First-principles data

Within HSE06, substitutional bismuth on the antimony site (next to 3 Ca, 1 Hf and 2 Zr) in ordered CaHf0.5Zr0.5Sb2 [P2/m] (1/16 substitution) is found to have an energy of substitution of 0.53 eV. Within TM, Br substituting for Se (site 5 of 5) in ZrPt3Se5Te3 [P3m1] (1 in 15) (remark: doubtful: it includes the strain energy of another functional's geometry) is found to have an energy of substitution of -0.24 eV. Substitutional iron on the cobalt site (next to 6 Co, 3 Cu and 5 Ti) in CuCo4Ti3 [R-3m] (1/16 substitution) was studied in GGA-PBEsol (remark: doubtful: the cells may be in different spin or electronic states, so their differences needn't come from the stated change), where its energy of substitution equals 0.14 eV. Within optB88-vdW, a substitutional tantalum dopant (site 1 of 2) in titanium [C2/m] (1/36 substitution) (remark: doubtful: it includes the strain energy of another functional's geometry) is found to have an energy of substitution of 0.22 eV. Substitutional silicon on the arsenic site in TaCaAs2 [R-3m] (1/14 substitution) was studied in r2SCAN+D3(BJ)-ATM+SOC (remark: doubtful: it includes the strain energy of another functional's geometry), where its energy of substitution equals 1.39 eV. Substitutional chlorine on the oxygen site in CoSr2O2Br2 [I4/mmm] (1/10 substitution) was studied in r2SCAN+D3(BJ), where its energy of substitution equals 2.40 eV. Within GGA-PBEsol, Cd substituting for Zn in MgZnS2 [Pmn21] (1 in 16) is found to have an energy of substitution of 0.35 eV. Within r²SCAN, N substituting for C in Ge3SiC [C2/m] (1 in 6) is found to have an energy of substitution of -0.60 eV. Substitutional tungsten on the niobium site (site 3 of 3) in a sheet of ReNb3Se8 (1/9 substitution) was studied in GGA-PBEsol, where its energy of substitution equals 0.87 eV. Within HSE06, Al substituting for Zn in ScHfRhZn [P4mm] (1 in 8) (remark: doubtful: the cells may differ in a second way, such as a distortion that only some of them made, so their differences needn't come from the stated change) is found to have an energy of substitution of -0.42 eV. Within rev-vdW-DF2, substitutional tin on the titanium site in GaTi2N [P63/mmc] (1/16 substitution) (remark: doubtful: it includes the strain energy of another functional's geometry) is found to have an energy of substitution of 4.42 eV. Within GGA-PBEsol, Se substituting for O (site 1 of 2) in BaRh4O8 [R-3m] (1 in 16) is found to have an energy of substitution of 1.28 eV. Within HSE06, substitutional cobalt on the platinum site in In4PtMg [I4/mcm] (1/4 substitution) (remark: doubtful: it includes the strain energy of another functional's geometry) is found to have an energy of substitution of 2.97 eV. S substituting for P in chalcopyrite CdGeP2 [I-42d] (1 in 16) was studied in r²SCAN, where its energy of substitution equals 0.29 eV. Within GGA-PBEsol, P substituting for Ge (site 1 of 9) in Ge9Si5 [Imm2] (1 in 18) is found to have an energy of substitution of 0.38 eV. Sc substituting for Ti in TiPtCu4 [F-43m] (1 in 4) was studied in LDA (remark: doubtful: it includes the strain energy of another functional's geometry), where its energy of substitution equals -0.70 eV. Substitutional phosphorus on the silicon site (next to 2 Ge and 2 Si) in ordered Si0.5Ge0.25Sn0.25 [I212121] (1/16 substitution) was studied in r²SCAN, where its energy of substitution equals 0.45 eV. Within LDA, substitutional nickel on the copper site in infinite-layer CuCaO2 (1/8 substitution) (remark: doubtful: it includes the strain energy of another functional's geometry) is found to have an energy of substitution of -0.02 eV. Substitutional yttrium on the iridium site in IrGe4 [P3121] (1/6 substitution) was studied in PET-OMat-S (machine-learned potential), where its energy of substitution equals 1.45 eV. Within LDA, Cu substituting for Sn in chalcopyrite CdSnAs2 [I-42d] (1 in 8) is found to have an energy of substitution of 1.62 eV. Substitutional sulfur on the phosphorus site in Rh3P2 [C222] (1/12 substitution) was studied in r2SCAN+D3(BJ), where its energy of substitution equals 0.57 eV. Within PET-OMat-S (machine-learned potential), substitutional vanadium on the zirconium site in 1T-zirconium(IV) telluride (1/9 substitution) (remark: doubtful: it includes the strain energy of another functional's geometry) is found to have an energy of substitution of 2.05 eV. Within PET-OMat-S (machine-learned potential), substitutional antimony on the arsenic site in Pa3As4 [I-43d] (1/16 substitution) is found to have an energy of substitution of 1.14 eV. Within r²SCAN, a substitutional zirconium dopant in molybdenum (1/32 substitution) (remark: doubtful) is found to have an energy of substitution of -0.18 eV. Zn substituting for Hg in Cd3HgS4 [P-43m] (1 in 4) was studied in LDA (remark: doubtful), where its energy of substitution equals -0.99 eV. Substitutional mercury on the gallium site in ordered In0.75Ga0.25Se [Pmm2] (1/4 substitution) was studied in LDA (remark: doubtful: it includes the strain energy of another functional's geometry), where its energy of substitution equals 1.04 eV. Substitutional platinum on the copper site (next to 2 Ag and 10 Cu) in Cu5Ag2Ni [Pmmm] (1/20 substitution) was studied in PET-OMAD-S (machine-learned potential), where its energy of substitution equals -0.70 eV. Within PET-OMat-S (machine-learned potential), substitutional platinum on the nickel site in Cu2NiMo [P4mm] (1/8 substitution) is found to have an energy of substitution of -0.52 eV. Substitutional bismuth on the phosphorus site (site 2 of 2) in ordered NbAs0.5P0.5 [C2] (1/9 substitution) was studied in r2SCAN+SOC, where its energy of substitution equals 3.62 eV. Within r2SCAN+rVV10, Ga substituting for Sn (8-fold site) in Hf5Sn4 [P63/mcm] (1 in 16) is found to have an energy of substitution of -0.81 eV. Within LDA, substitutional selenium on the arsenic site (site 4 of 4) in AlGa3In2As6 [Pmm2] (1/12 substitution) (remark: doubtful: it includes the strain energy of another functional's geometry) is found to have an energy of substitution of 0.02 eV. Substitutional niobium on the titanium site in Co7Ti4Ge6 [Im-3m] (1/8 substitution) was studied in AM05 (remark: doubtful: it includes the strain energy of another functional's geometry), where its energy of substitution equals 0.81 eV.